{"formula": "Sn at the [1-210](20-21) STGB in hcp Ru (tilt axis [1-210], boundary plane (20-21))", "case": "solute swapped for a Ru atom 2.4 Å from the plane of the boundary, one per 0.72 nm² of boundary area", "xc": "r2SCAN meta-GGA", "remark": "this method missed its lab check", "segregation energy ΔE_seg from a bulk Ru substitutional site (negative if bound) [eV]": -0.16}